First-principles data

| crystal | case | method | remark | ¹⁷O quadrupole coupling C_Q (eQV_zz/h) [MHz] |
|---|---|---|---|---|
| amorphous In-Ga-Zn-O (In:Ga:Zn = 2:1:1) | O atom (bonded to 1 In and 2 Ga; 3.15 Å from the defect) at an O vacancy with one H 3.4 Å away (charge -1; as H on metal; the missing O was bonded to 3 In and 1 Zn; the metals nearest to the vacant site are Ga at 1.6 Å, In at 1.7 Å, In at 2.4 Å, Zn at 3.0 Å and In at 3.6 Å) | LAK on r²SCAN geometries | such values missed their lab check; a learned potential made the glass; metals trap two of the electrons, and in HSE06 such forms are almost never as stable as charge +1; the sign means little, as η is near 1 | -4.49 |